Calculated properties

Q: What does DFT-PBE give for CuNiMn2Sb2 (space group P-4m2, No. 115)?
A: The N(E) within ~0.4 eV of E_F is 0.367 states/eV per atom, the spin polarization near E_F is -0.78 % and the highest spin magnetic moment among all atomic sites is 3.756 μ_B.

Q: What does DFT-PBE give for a neutral titanium-on-niobium antisite defect (TiNb) in NbTiO4 (space group P-421m, No. 113) (24-site supercell) (remark: doubtful)?
A: The N(E) within ~0.4 eV of E_F is 0.454 states/eV per atom.

Q: What does DFT-PBE give for pyrite-type gold diantimonide?
A: The N(E) within ~0.4 eV of E_F is 0.440 states/eV per atom.

Task: estimate the DFT-PBEsol result for a neutral germanium-on-palladium antisite defect (GePd) in NiPdGeSi (space group P21/m, No. 11) (32-site supercell).
Answer: N(E) within ~0.4 eV of E_F 0.368 states/eV per atom

Q: What does DFT (LDA) give for Mn (space group Fm-3m) (remark: doubtful)?
A: The N(E) within ~0.4 eV of E_F is 1.512 states/eV per atom.

Q: What does rev-vdW-DF2 give for a vanadium substitutional on tantalum in TaWTe4 (space group P-6m2, No. 187) (site fraction 1/4)?
A: The N(E) within ~0.4 eV of E_F is 0.404 states/eV per atom, the spin polarization near E_F is -5.71 %, the total spin magnetic moment of the cell is 1.785 μ_B and the highest spin magnetic moment among all atomic sites is 1.194 μ_B.

Task: estimate the PBE+D3(BJ) result for MoTaS4 (space group P-3m1, No. 164).
Answer: N(E) within ~0.4 eV of E_F 0.317 states/eV per atom

Q: What does DFT-r2SCAN give for a phosphorus substitutional on nitrogen (PN) (next to 1 Hf and 5 Ti) in HfTiCN (space group P4mm, No. 99) (site fraction 1/8)?
A: The N(E) within ~0.4 eV of E_F is 0.246 states/eV per atom.